Computed values

WMoGe4 (110) in #123, 7.0 Å slab; r2SCAN; E_surf: 1.8 J/m^2
PdCuSn4 in Fmmm, neutral Sn-on-Pd antisite, 24-atom cell; optB88-vdW (remark: doubtful); density of states N(E) averaged over approximately EF ± 0.4 eV: 0.418 states/eV per atom